Calculated properties

According to r²SCAN+rVV10, Ge3Te4 (R-3m) has a mean Bader charge (Ge) of 0.39 e and a mean Bader charge (Te) of -0.30 e.